When the trigonal GeTe2 (11-22) surface (P-3m1, trigonal) is calculated with r2SCAN+rVV10 (remark: perhaps lowered by a distortion), the surface energy γ is 0.34 J/m².